Simulation summary

compound; functional; internal Hf-N bond length of the adsorbate [Å]
HfCp2NCl adsorbed on Hf/N-terminated HfN(100); rev-vdW-DF2; 1.92